First-principles data

- molybdenite (molybdenum disulphide) [P6_3/mmc], V_Mo-H_i pair, 2H polytype, at the measured lattice, charge -3, atom: Mo with 6 S at 2.35 to 2.41 Å, 3.2 Å from the defect: r2SCAN ΔSCF (remark: such values missed their lab check, which had only other elements; an unsure alignment) Mo 3d core-level shift relative to the perfect crystal -1.46 eV, initial-state contribution to the Mo 3d core-level shift relative to the perfect crystal -1.37 eV
- amorphous Al2O3 between Mo(110) electrodes with 6.2 more O per nm², Mo atom (bonded to 1 O at 2.07 Å and 8 Mo at 2.58 to 3.23 Å; 2.5 Å from the defect's centre; in the electrode's outer plane) at an O vacancy (1.2 Å outside the electrode's outer plane) in a stack: r2SCAN ΔSCF (remark: atoms' shifts narrowly missed their lab check; one small model of the interface; the stack has a lower, rebuilt form) Mo 3d chemical shift relative to the same atom in the absence of the defect -0.29 eV